Calculated properties

C₅H₆N₄OS in C2/c, no. 15 was studied in r2SCAN+rVV10, where its me* equals 2.60 mₑ.

Within r²SCAN, Ta₅NbPt₂ in P4̄m2, no. 115 is found to have an average interband contribution to Im(ε) in the 800–2500 nm range of 54.

InSnSb in P6₃mc, no. 186 was studied in r2SCAN+rVV10, where its σ_abs/V for a small spherical nanoparticle in water at λ = 400–700 nm equals 8.9 μm²/μm³ and its σ_abs/V for a small spherical nanoparticle in water at λ = 700–1350 nm equals 2.1 μm²/μm³.

Within r²SCAN, La₂Ni₄GaSi in P3̄m1, no. 164 is found to have a D(EF) of 0.72 per eV per atom.

Within r²SCAN, Ti₂CO in I4₁/amd, no. 141 is found to have an imaginary part of the interband dielectric function at 3 eV of 4.0 and an imaginary part of the interband dielectric function at 5 eV of 9.7.

Within r2SCAN+rVV10 shifted to the HSE06 gap, C₂₂H₂₄O₁₆Pr₂ in P1̄, no. 2 is found to have a long-wavelength refractive index of 1.69, an optical dielectric constant of 2.86, a refractive index at a wavelength of 589 nm of 1.73, an optical anisotropy Δn in the long-wavelength limit of 0.210, a refractive-index anisotropy at 589 nm of 0.239 and an Abbe value of 27.

C₄H₄Mn₃O₁₀P₂ in P1̄, no. 2 was studied in r2SCAN+U+rVV10, where its me* equals 4.60 mₑ.

LaGa₂ in P6/mmm, no. 191 was studied in r²SCAN, where its elastic stiffness C11 equals 167 GPa, its elastic stiffness C12 equals 39.0 GPa, its elastic stiffness C13 equals 34.8 GPa, its elastic stiffness C33 equals 116 GPa and its elastic stiffness C44 equals 56.8 GPa.

Within r2SCAN + SOC, CH₅N₅O in Fdd2, no. 43 is found to have a SOC-induced valence-band spin splitting of 0.00 meV and an energy separation of the spin-split conduction bands of 0.00 meV.

La₄Zn₂N in C2/m, no. 12 was studied in r²SCAN, where its D(EF) equals 0.76 per eV per atom.

Within r2SCAN+U, K3NaFe2O8 in P-3m1 is found to have a Curie–Weiss temperature of -11 K.

CaGeF₆ in Fm3̄m, no. 225 was studied in r2SCAN + SOC, where its SOC-induced split-off energy of the valence band equals 0.033 eV, its SOC-induced valence-band spin splitting equals 0.00 meV, its linear spin-splitting coefficient for holes equals 0.00 eV Å, its energy separation of the spin-split conduction bands equals 0.00 meV and its CB spin-splitting coefficient α equals 0.00 eV Å.

Ta₃Si in Pnma, no. 62 was studied in r²SCAN, where its spectral reflectance R(λ) at 450 nm equals 52 %, its spectral reflectance R(λ) at 550 nm equals 54 %, its spectral reflectance R(λ) at 633 nm equals 54 % and its spectral reflectance R(λ) at 650 nm equals 54 %.

MnCoPdGa in F4̄3m, no. 216 was studied in r2SCAN + SOC, where its spin magnetization equals 1.13 T.

Within r²SCAN, CaPt₄Ga₂Al in R3̄m, no. 166 is found to have a L* of 84, an a* value of -2, a b* of 8 and a colour coordinate C* (CIELAB) of 8.

CaEu₂NbO₆ in P2₁/c, no. 14 was studied in r²SCAN, where its product of resistivity and electron mean free path along the least favourable axis equals 698 ×10⁻¹⁶ Ω m².

Within r²SCAN, Ga₅Al₇ in C2/m, no. 12 is found to have a D(EF) of 0.36 per eV per atom.

Within HSE, Zn₃InGaO₆ in Cm, no. 8 is found to have a calculated E_gap of 2.7 eV. In the lab, Zn3InGaO6 (amorphous) shows an optical gap of 2.95 eV (298 K, nominal target composition, film Zn content differs, Tauc plot).

Fe3CuAl4 in P4/mmm was studied in r²SCAN, where its imaginary part of the interband dielectric function at 0.5 eV equals 72, its imaginary part of the interband dielectric function at 0.75 eV equals 53, its imaginary part of the interband dielectric function at 1 eV equals 35, its imaginary part of the interband dielectric function at 1.25 eV equals 23, its imaginary part of the interband dielectric function at 1.5 eV equals 22 and its imaginary part of the interband dielectric function at 2 eV equals 18.

Within r²SCAN, Ni₁₂ZnIn₃ in P4/mmm, no. 123 is found to have an occupation n_5p per In atom of 2.5 and a barycentre of the filled part of the In 5p band referenced to the Fermi energy of -4.06 eV.

CaTi₁₁O₂₀ in P1̄, no. 2 was studied in r2SCAN+U, where its bulk modulus B0 equals 145 GPa.

SnSbAs in Imm2 was studied in r2SCAN+rVV10, where its elastic stiffness C11 equals 131 GPa, its elastic stiffness C12 equals 65.4 GPa, its elastic stiffness C13 equals 15.1 GPa, its elastic stiffness C22 equals 127 GPa, its elastic stiffness C23 equals 15.2 GPa and its elastic stiffness C33 equals 84.9 GPa.

Within r²SCAN, Zr₂CrSi₂ in C2/m, no. 12 is found to have an elastic stiffness C11 of 229 GPa, an elastic stiffness C12 of 100 GPa, an elastic stiffness C13 of 69.7 GPa, an elastic stiffness C22 of 228 GPa, an elastic stiffness C23 of 87.0 GPa and an elastic stiffness C33 of 278 GPa.

HfTaFe in I4mm, no. 107 was studied in r²SCAN, where its E_form equals 0.0 eV atom⁻¹.